DFT results

- iridium (Fm-3m, cubic), free-standing 0.67 nm thick (111) film, 3 atomic layers thick, top surface covered by an ordered fluorine overlayer at 7.8 atoms nm⁻², T = 300 K, current ∥ [1-21]: PBEsol on rescaled r2SCAN geometries (remark: not checked against measurements) G_ball/W 14.4 G₀/nm, Sharvin conductance per unit area 1.67 ×10¹⁵ S/m², specific ballistic conductance (G/A) divided by its bulk value 0.827, σ/σ_bulk in the constant relaxation time approximation with τ = τ_bulk 0.649, ballistic conductance normalized to the clean-film value in the same crystallographic direction 0.806